ωB97M-V with measured sublimation enthalpies and rev-vdW-DF2's formation energy of the solid predicts that the reaction WOCl4(g) + 10 SiH3Cl(g) → WSi2(s) + 7 SiCl2(g) + SiO(g) + 15 H2(g) (remark: this method missed its lab check) has a change in enthalpy on reaction, ΔH, at 298 K of 6.73 eV.
r2SCAN on HSE06 geometries predicts that substitutional Mn in silicon-I (charge -1, spin 2, about Cs symmetry, nucleus: Si with 4 Si at 2.33 to 2.36 Å, 3.94 Å from the atom with the most spin) (remark: may be spin-contaminated) has a spin density integrated over the atom's Voronoi cell of 0.018 electrons.
HSE06 predicts that Zn on Cd's site in wurtzite CdSe in P63mc (with the pure elements as reservoirs) (remark: not checked against measurements) has a formation energy (E_F = E_g/2) of -0.23 eV, a most stable charge state with the Fermi level at midgap of 0.00 e and an E_f(q = 0, E_F = E_VBM) of -0.23 eV.
rev-vdW-DF2 gives the band of the Si-H stretch of SiH3 bonded to C (mixed with the Si-H stretch of SiH bonded to three C; the lower in wavenumber of 2 such; 2 modes per cell) at the reacting site after the step SiH4(g) → SiH3* + H* (at two bonded surface atoms (bare Si and bare C)) on otherwise H-terminated 4H-SiC(112̄0) (1.1 nm² surface cell) (remark: not checked against measurements; the product may have lower forms) an IR band intensity per simulation cell (electric field along the surface normal) of 56 km/mol.
r2SCAN+rVV10//rev-vdW-DF2 gives the reaction Ti(N(CH3)2)2Cl* → Ti(N(CH3)2)Cl* + N(CH3)2* on Si-terminated C49-TiSi2(021) (axes a < c < b) (remark: this method puts whole depositions too far uphill) a reaction energy with each species adsorbed separately of -0.56 eV.
HSE06 predicts that interstitial Ir in monoclinic HfO2 in P21/c (net spin 0 μB at charge +3 and 1 μB at charge +2) (remark: a lower electronic state was found; such barriers missed their lab check, and real ones can be far lower) has a nonradiative electron capture barrier in the Marcus approximation, charge state +3 before capture of 0.28 eV.
PBEsol predicts that the C interstitial in RuSi (ruthenium monosilicide) in Pm3̄m, No. 221 (remark: not checked against measurements) has an E_f − E_f,min for C sites, Ru-rich limit bounded by zero native defect formation energy of 0.82 eV, an E_f − E_f,min for C sites, Si-rich limit bounded by zero native defect formation energy of 0.81 eV and a formation energy above that of the most favorable C site, for chemical potentials at the middle of their allowed range of 0.05 eV.
LAK on r2SCAN geometries predicts that an O atom (bonded to 4 Zn at 1.92 to 2.06 Å) in amorphous In-Ga-Zn-O (In:Ga:Zn = 1:1:4) (non-defective cell, melt-quench realization 3) (remark: such values missed their lab check; a learned potential made the glass; the sign means little, as η is near 1) has a NQCC C_Q for ¹⁷O of -2.50 MHz.
r2SCAN-D4/SMD//B3LYP-D4 with no outer waters gives the aqueous conversion of [Zn(C4H2O4)(H2O)5] (octahedral, singlet, ligand bound by 1 carboxyl O) to [Zn(C4H2O4)(H2O)4] (trigonal bipyramidal, singlet, ligand bound by 1 carboxyl O) (balanced by liquid water; ligand, in any protonation state: maleate) (remark: not checked against measurements) a standard-state Gibbs free energy change (25 °C) of 13.7 kJ/mol.
r2SCAN gives yttrium- and gadolinium-doped Pca2_1 Hf₀.₅Zr₀.₅O₂ with the two dopants on 6.25% and 6.25% of the cation sites respectively and 3.12% of the O sites vacant for charge compensation (0 GPa, Hf₁₄Zr₁₄Y₂Gd₂O₆₂ quasirandom supercell, single configuration, single domain, 1-axis on the long axis, 3-axis on the polarization vector as defined from cubic fluorite) (remark: not checked against measurements) an elastic stiffness constant C11 of 321 GPa, an elastic stiffness constant C22 of 372 GPa, an elastic stiffness constant C33 of 377 GPa, an elastic stiffness constant C23 of 129 GPa, an elastic stiffness constant C13 of 108 GPa and an elastic stiffness constant C12 of 137 GPa.
B3LYP-D4/C-PCM with no outer waters gives aqueous [GaCl(OH)(H2O)4]⁺ (octahedral, singlet) a highest normal-mode frequency (harmonic) of 3815 1/cm.
LAK ΔSCF on r2SCAN geometries predicts that the nearest metal to an H on metal at interstitial H (charge -1) in amorphous Ga-Zn-O with Ga:Zn = 1:5 (remark: not checked against measurements; a learned potential made the glass; without the cell's charged background, about 0.2 eV higher per unit of positive charge; some sites include a lasting rearrangement of the glass; most sites probably have a lower form) has a Zn 2p core-level shift (CLS) averaged over 7 Zn sites and referenced to the mean Zn binding energy in the defect-free film of 0.20 eV, a lowest shift in Zn 2p core-electron binding energy (ΔCEBE) among 7 zinc sites, measured from the zinc mean in the defect-free film of -0.12 eV and a Zn 2p BE shift vs. the defect-free film's Zn mean (highest of 7 sites occupied by Zn) of 0.49 eV.
ωB97M-V//ωB97X-D3(BJ) predicts that gaseous PH2(SMe) (name: (methanethiolato)phosphine) (remark: the ion is at best metastable) has a P 3p weight in the excess-electron MO of the relaxed anion of 55 %, a S 3p weight in the excess-electron MO of the relaxed anion of 37 %, a fraction of the relaxed anion's excess-electron orbital outside the occupied free-atom shells of 4 % and an excess-electron orbital RMS radius (optimised anion) of 2.3 angstrom.
optB88-vdW//r2SCAN+rVV10 predicts that the reaction Hf(NMe2)4 → C8H23HfN4* + H* (by C-H scission; Hf(NMe2)4 = tetrakis(dimethylamido)hafnium) at a full inhibitor layer of ethanol (bound by EtOH → C2H5O* + ½ H2; 5.4 per nm²) on bare Co(0001) (1.47 nm² cell) (remark: not checked against measurements; an unconfirmed saddle; the inhibitors move aside, over an unknown barrier) has a transition-state energy referenced to the reactants at infinite separation of 0.97 eV and a reaction barrier from the adsorbed state of 1.83 eV.
r2SCAN+rVV10 gives the reaction N-H* + HfCl4 → N-HfCl3* + HCl on θ-TaN(0001), with a full layer of NH in the places of the next N (surface cell area 0.89 nm²) (remark: not checked against measurements; its electronic state is in doubt) a ΔE, separated reactants → adsorbed products of -1.60 eV, a reaction energy between isolated reactants and isolated products of -1.14 eV and a desorption energy of the gaseous by-product of 0.46 eV.
TASK on r2SCAN geometries predicts that InAs (F-43m) with Si on 3.7% of the As sites (6.6×10²⁰ cm⁻³) (periodic array of neutral dopants, at the undoped r2SCAN+rVV10 lattice, no spin-orbit coupling) (remark: not checked against measurements) has a hole Fermi energy (E_v − E_F) with the acceptors replaced by host atoms and their holes compensated by jellium of 0.209 eV.
DD-PBE0 predicts that a water molecule taken up intact or as two OH groups by an amorphous oxide of indium, gallium and zinc in the atomic ratio 1:1:2 (at a site beside a void where it rests at charge 0 as two hydroxyls, with O bonded to Zn at 1.94 Å, Zn at 2.00 Å, In at 2.35 Å, and O bonded to Zn at 2.05 Å, In at 2.21 Å, Fermi level at the conduction band minimum, against water vapour) (remark: a learned potential made the glass; not checked against measurements, and a related check on crystals missed; without dispersion; one site in one model; includes a lasting rearrangement of the glass) has a formation energy in charge state 0 of -1.48 eV.
r2SCAN ΔSCF on r2SCAN+rVV10 geometries predicts that a Si atom (bonded to 4 Cl) of intact adsorbed SiCl4 on pristine (0001) facet of α-phase Al₂O₃ (areal coverage of 0.73 per square nanometer) (remark: its lab check passed, but had no case like this; at best metastable, as a reacted form is lower) has a Si 2p3/2 binding energy (referenced to the vacuum level of the adsorbate-free surface, calibrated to one measured line) of 109.88 eV.
PBEsol on r2SCAN geometries gives Li migration by the vacancy mechanism in CuAl2 in I4/mcm (on Al's site, paired with a vacancy of Al) (remark: not checked against measurements; an upper bound; activation energies built on it missed their lab check) an activation energy for migration within the (110) plane of 1.00 eV, an upper limit on the migration energy for diffusion in all three dimensions of 1.46 eV and a highest saddle-point energy for solute jumps, relative to the most stable solute–vacancy pair of 0.64 eV.
ωB97X-D3(BJ) gives the saddle point of the gas-phase MoOCl₄ + c-(OSiH₂OSiH₂OSiH₂) → MoO(OSiH₂OSiH₂OSiH₂Cl)Cl₃ reaction (singlet path; second reactant: a molecular model of a siloxane ring of three Si; surface modeled: silica) an abs(ν_imag) of 154 1/cm and a sum of Hirshfeld charges on the atoms of the first reactant of 0.09 e.
transition-state theory on r2SCAN+rVV10 gives the reaction Ru(tmm)(CO)3 → Ru(tmm)(CO)2* + CO (Ru(tmm)(CO)3 = tricarbonyl(trimethylenemethane)ruthenium) at a full inhibitor layer of trimethoxy(propyl)silane (bound by Si(nPr)(OMe)3 + H* → SiC5H13O2* + CH4O; 2.3 per nm²) on hydroxylated monoclinic ZrO₂(1̄11) with 4.5 bridging OH nm⁻² (10 Pa gas pressure, 1.33 nm² cell) (remark: not checked against measurements; from a constrained structure, not a true saddle; the final products' energy is unknown; with estimated vibrations) a common logarithm of the net per-site reaction rate in s⁻¹ at 150 °C, competition from other reactions ignored of -61.0, a common logarithm of the net per-site reaction rate in s⁻¹ at 250 °C, competition from other reactions ignored of -49.5 and a common logarithm of the net per-site reaction rate in s⁻¹ at 350 °C, competition from other reactions ignored of -41.7.
ωB97M-V/SMD//B3LYP-D4 with 12 explicit outer waters plus a DLPNO-CCSD(T) correction found without them predicts that the aqueous speciation reaction [TaO(OH)₃(H₂O)₂] + NH₃ = [TaO(NH₃)(OH)₃(H₂O)] + H₂O (remark: not checked against measurements, and ωB97M-V/SMD's mean absolute error on binding constants is 1.8 log units) has a log K_eq at 25 °C of 3.3.
HSE06 predicts that H at an interstitial site in amorphous In-Zn oxide (In:Zn = 1:1 at. ratio) (sample #1 (162 atoms), Fermi level at the CBM, relative to ½H₂) (remark: a learned potential made the glass; the activation energy is too high, to judge by measurements) has a ΔE_f(min) + ΔE_m(long-range) for charge state +1 of -0.03 eV.
scalar-relativistic PBE0 predicts that a free pair of neutral magnesium and tellurium atoms (ΔE = E_pair − ΣE_atom, lowest electronic state identified) (remark: not checked against measurements) has a pair interaction energy at an interatomic distance of 2 Å of 0.325 eV, a pair interaction energy at an interatomic distance of 2.2 Å of -1.096 eV and a pair interaction energy at an interatomic distance of 2.4 Å of -1.524 eV.
ωB97M-V//ωB97X-D3(BJ) predicts that an intermediate in the gas-phase ligand metathesis CoCl₂ + BH₃ → CoHCl + BH₂Cl (quartet, with both the old and the new bonds) (remark: not checked against measurements) has a H_rel (298 K, separated reactants as zero) of -107.5 kJ/mol.
PBEsol gives a single Cu adatom on W(110) with Ga in a quarter of its top layer (remark: not checked against measurements; the added element's arrangement is assumed) an activation energy for adatom hopping along the easiest direction of 0.564 eV and an exchange diffusion barrier with a surface atom of 0.818 eV.
r2SCAN-D4//ωB97X-D3(BJ) predicts that gaseous GeCl3(SMe) (name: trichloro(methanethiolato)germane) (remark: not checked against measurements) has a vertical ionization energy of 9.60 eV, an AIE of 9.21 eV, a vertical electron affinity EA_v of 0.47 eV, an adiabatic EA of 1.76 eV and a vertical detachment energy (VDE) of the anion of 3.24 eV.
r2SCAN+rVV10 gives polar orthorhombic ZrO₂ (space group 29) with cation-site Zn at 3.12% and compensating O vacancies on 1.56% of the O sublattice (film orientation (001), biaxial strain -2%, alloy model: one Zr₃₁ZnO₆₃ SQS, domain state: single, tensor axes: 1 = long axis, 3 = P direction from the fluorite reference) (remark: not checked against measurements) a piezoelectric coefficient e31 of -0.89 C/m2, a piezoelectric coefficient e32 of -2.30 C/m2, a piezoelectric coefficient e15 of -0.06 C/m2 and a piezoelectric coefficient e24 of 0.82 C/m2.
PBE0-D3(BJ) gives the gas-phase reaction GeH3(OH) → GeH2 + H2O (remark: not checked against measurements) a ΔrH(298 K) of 167.8 kJ/mol and an entropy change of the reaction at 298 K and 1 bar of 137 J/(mol K).
HSE06-D3(BJ)//r2SCAN+rVV10 with a ωB97M-V cluster correction gives the etch step (*Ge)2(*GeH)GeF + HF(g) + NH3(g) → (*Ge)(*GeH)GeF2 + *GeH + NH3(g) (HF breaking the Ge-Ge back bond, with NH3 as the proton's relay) on H-terminated Ge(100)-(2×1) (one H per dimer atom) (cell area 1.28 nm²) (remark: r2SCAN+rVV10 missed its lab check on barriers; a higher saddle may lie on the way; the saddle covers only a later part of the step; the saddle covers only part of the step) an E(TS) − E(adsorbed products) of 0.82 eV.
transition-state theory on optB88-vdW//r2SCAN+rVV10 gives the reaction ethanedithiol → C2H5S2* + H* (by S-H scission, opening one of the surface's Si-O bonds; ethanedithiol = 1,2-ethanedithiol) on a-SiO₂ with a surface OH coverage of 4.1 per nm² (10 Pa gas pressure, 1.45 nm² cell) (remark: r2SCAN+rVV10 missed its lab check on sticking probabilities; one patch of a glass that a learned potential made; the product can fall back, so it assumes a further step that takes 1 s; the slab has a lower form) a common logarithm of the net per-site reaction rate in s⁻¹ at 150 °C, competition from other reactions ignored of -9.0, a common logarithm of the net per-site reaction rate in s⁻¹ at 250 °C, competition from other reactions ignored of -9.8, a common logarithm of the net per-site reaction rate in s⁻¹ at 350 °C, competition from other reactions ignored of -10.4 and a common logarithm of the net per-site reaction rate in s⁻¹ at 450 °C, competition from other reactions ignored of -10.8.
a collision-limit estimate on CCSD(T)//PBE0-D3(BJ) with Lindemann falloff predicts that the gas-phase reaction C2H2 → CHC + H (remark: not checked against measurements) has a log10 of the upper-bound first-order rate constant (s⁻¹) at 300 °C under 100 Pa of N₂ of -37.2.